1. α-quartz SiO2(0001) with 9.7 geminal silanols per nm², etch step (*O)2SiF2 + HCl(g) + NH3(g) → (*O)SiClF2 + *OH + NH3(g) (HCl breaking the Si-O back bond, with NH3 as the proton's relay), 1.44 nm² cell: HSE06-D3(BJ)//r2SCAN+rVV10 with a CCSD(T) cluster correction (remark: not checked against measurements; a better way to the gas may need less) desorption energy of the gaseous product 0.47 eV